We ran r2SCAN on iridium in Fm-3m (one-dimensional strain normal to (100), laterally clamped) (remark: not checked against measurements; in r2SCAN an instability sets in before the peak) and found that its theoretical strength in uniaxial strain, taken at the first true-stress peak is 59.4 GPa, its engineering tensile strain at peak stress is 21 % and its ratio of theoretical strength to longitudinal modulus is 0.094.